compound; system; method; remark; mean nearest-neighbor distance of Hf [Å]; displacement of Hf from the lattice site [Å]; magnetic moment per dopant [μB]; mean nearest-neighbor distance of the replaced atom in the undoped host [Å]
Hf-doped InAs (F-43m, 5.6×10²⁰ cm⁻³, 3.12% of In sites substituted); periodic array of neutral dopants, at the undoped r2SCAN+rVV10 lattice, site symmetry -43m; r2SCAN; not checked against measurements; 2.582; 0.00; 0.29; 2.634